First-principles data

[rSCAN] Rb2ZnCl4 in I4/mmm: electron effective mass m* = 0.53 m0
[vdW-DF-cx] Ba2SrPbTe3S in Pm: electron effective mass m* = 0.28 m0
[GLLB-SC] Ca2CN2Cl2 in C2/m (remark: doubtful): electron effective mass m* = 1.44 m0
[TASK] Mg4InNbO8 in F-43m (remark: doubtful): electron effective mass m* = 3.73 m0
[DFT (PBEsol)] LiZrPdIn in F-43m: electron effective mass m* = 0.90 m0
[DFT (PBEsol)] Cd3In3P3SeS2 in Cm: electron effective mass m* = 0.06 m0
[optPBE-vdW] KLiTe in P-6m2: electron effective mass m* = 0.27 m0
[DFT (PBEsol)] Zn3S2Te in P3m1 (remark: doubtful: the gap is so narrow that the bands may be inverted): electron effective mass m* = 0.11 m0
[mBJ] BaMg2P2O8 in P-3: electron effective mass m* = 0.64 m0
[DFT (PBEsol)] NaLiBe2As2 in P-3m1: electron effective mass m* = 0.37 m0
[r2SCAN meta-GGA] Na2Mg2AsBi in P4mm: electron effective mass m* = 0.12 m0
[r²SCAN+D3(BJ)] PtBr3I in C2/m: electron effective mass m* = 0.44 m0